Calculated properties

Q: What does r2SCAN+rVV10 give for Tl2TaNb2S6 (R32, no. 155)?
A: The density is 6.79 g/cm³, the energy above competing phases is -1 meV/atom, the cohesive energy is 5.24 eV/atom and the states at Fermi level is 0.26 per eV per atom.

Q: What does r²SCAN give for Hg2MoO4 (mercurous molybdate) (P2/c, no. 13)?
A: The density is 6.88 g/cm³, the energy above competing phases is 27 meV/atom and the cohesive energy is 3.91 eV/atom.

Q: What does r2SCAN+rVV10 give for InTaN2 (I-42d, no. 122)?
A: The density is 7.35 g/cm³, the energy above competing phases is 333 meV/atom and the cohesive energy is 5.71 eV/atom.

Task: estimate the r²SCAN result for Mn4Al3Si5 (P2, no. 3).
Answer: density 5.02 g/cm³, energy above competing phases 87 meV/atom, cohesive energy 4.13 eV/atom and states at Fermi level 0.16 per eV per atom

Q: What does r²SCAN give for Al4SiO8 (C2/m, no. 12)?
A: The density is 3.55 g/cm³, the energy above competing phases is 61 meV/atom and the cohesive energy is 6.40 eV/atom.
Measurements on Al4SiO8 (2:1 mullite, Pbam) find a density of 3.125 g/cm³ (298 K, X-ray diffraction).

Q: What does r2SCAN+rVV10 give for Sb2SeS2 (R-3m, no. 166)?
A: The density is 5.07 g/cm³, the energy above competing phases is 76 meV/atom and the cohesive energy is 3.12 eV/atom.

Task: estimate the r²SCAN result for MnP-type ruthenium monophosphide (no spin).
Answer: density 8.16 g/cm³, cohesive energy 5.46 eV/atom and states at Fermi level 0.618 per eV per atom
Experiment gives RuP (Pnma) a density of 8.194 g/cm³ (x-ray).

Task: estimate the r²SCAN result for Ca3Ga2Si3O12 garnet.
Answer: density 4.14 g/cm³, energy above competing phases -17 meV/atom and cohesive energy 6.00 eV/atom

Q: What does r2SCAN+D4 give for TmOCl (R-3m, no. 166)?
A: The density is 6.62 g/cm³ and the energy above competing phases is -105 meV/atom.

Q: What does r²SCAN give for Cs3VO4 (Pmmn)?
A: The density is 4.59 g/cm³, the energy above competing phases is 8 meV/atom and the cohesive energy is 4.61 eV/atom.

Task: estimate the r²SCAN result for AuSiP (R3m).
Answer: density 6.98 g/cm³, energy above competing phases -115 meV/atom and cohesive energy 4.06 eV/atom

Task: estimate the r²SCAN result for FeCoNi2 (P4/mmm).
Answer: density 8.87 g/cm³, energy above competing phases 23 meV/atom, cohesive energy 4.78 eV/atom and states at Fermi level 0.59 per eV per atom

Task: estimate the r2SCAN+rVV10 result for Al7Sb9 (P3m1) (no spin).
Answer: density 4.53 g/cm³ and cohesive energy 3.39 eV/atom

Q: What does r²SCAN give for NaAg2 (Fd-3m, no. 227)?
A: The density is 6.39 g/cm³, the energy above competing phases is -43 meV/atom, the cohesive energy is 2.35 eV/atom and the states at Fermi level is 0.27 per eV per atom.

Q: What does r²SCAN give for Y8Pt8O27 (C2, no. 5)?
A: The density is 8.56 g/cm³, the energy above competing phases is 39 meV/atom and the cohesive energy is 5.84 eV/atom.

Task: estimate the r2SCAN+rVV10 result for TeSe2 (C2, no. 5).
Answer: density 5.48 g/cm³, energy above competing phases -5 meV/atom and cohesive energy 2.65 eV/atom

Q: What does r²SCAN give for NaLi2Ga (Fm-3m, no. 225)?
A: The density is 2.32 g/cm³, the energy above competing phases is 140 meV/atom, the cohesive energy is 1.87 eV/atom and the states at Fermi level is 0.46 per eV per atom.

Task: estimate the r2SCAN+U result for K4Cu3O2(BO3) (P21/m, no. 11).
Answer: density 3.08 g/cm³ and energy above competing phases 47 meV/atom

Task: estimate the r2SCAN+rVV10 result for Cs2Te3 (Cmc21, no. 36).
Answer: density 4.83 g/cm³, energy above competing phases -15 meV/atom and cohesive energy 2.74 eV/atom

Task: estimate the r²SCAN result for tetragonal tin monophosphide.
Answer: density 5.55 g/cm³, energy above competing phases 41 meV/atom, cohesive energy 3.33 eV/atom and states at Fermi level 0.24 per eV per atom
As measured, it has a density of 5.68 g/cm³ (GeP type, tetragonal, high-pressure phase quenched to ambient, powder X-ray diffraction).

Task: estimate the r²SCAN result for Sc2Tc3Si (R-3m, no. 166).
Answer: density 6.99 g/cm³, energy above competing phases 40 meV/atom and states at Fermi level 0.62 per eV per atom

Task: estimate the r²SCAN result for Sc4MgB4ON2 (P-3m1, no. 164).
Answer: density 3.82 g/cm³, energy above competing phases 88 meV/atom, cohesive energy 6.17 eV/atom and states at Fermi level 0.19 per eV per atom

Q: What does r²SCAN give for Mg6NbO8 (Pmma)?
A: The density is 3.99 g/cm³ and the cohesive energy is 5.53 eV/atom.

Task: estimate the r²SCAN result for Li5Mg2AlP4 (I-42m).
Answer: density 1.90 g/cm³, energy above competing phases 11 meV/atom and cohesive energy 3.24 eV/atom

Q: What does r²SCAN give for Sn4Si25 (I-4, no. 82) (no spin)?
A: The density is 3.12 g/cm³, the cohesive energy is 4.36 eV/atom and the states at Fermi level is 0.052 per eV per atom.

Task: estimate the r2SCAN+rVV10 result for NdOF (neodymium oxyfluoride) (Pnma, no. 62).
Answer: density 6.73 g/cm³ and energy above competing phases 17 meV/atom
Measurements on NdOF (phase not stated) find a density of 6.69 g/cm³.

Task: estimate the r2SCAN+U result for TiW18O38 (C2, no. 5).
Answer: density 9.96 g/cm³ and states at Fermi level 0.04 per eV per atom

Task: estimate the GGA-PBEsol result for Ti3Te2 (I4/mmm, no. 139).
Answer: density 6.29 g/cm³, energy above competing phases 91 meV/atom and states at Fermi level 0.82 per eV per atom

Task: estimate the r2SCAN+rVV10 result for Rb7NbBi2Sb2 (Imma, no. 74).
Answer: density 3.85 g/cm³, energy above competing phases 117 meV/atom and cohesive energy 2.32 eV/atom

Q: What does r2SCAN+D4 give for Hg5Bi2 (R-3m, no. 166)?
A: The density is 12.64 g/cm³, the energy above competing phases is 94 meV/atom and the states at Fermi level is 0.36 per eV per atom.

Q: What does r²SCAN give for Al3B4 (Immm, no. 71)?
A: The density is 3.17 g/cm³, the energy above competing phases is 106 meV/atom, the cohesive energy is 5.02 eV/atom and the states at Fermi level is 0.15 per eV per atom.

Q: What does r2SCAN+rVV10 give for Bi8Te (Pnma, no. 62) (no spin)?
A: The density is 9.48 g/cm³, the cohesive energy is 2.57 eV/atom and the states at Fermi level is 0.145 per eV per atom.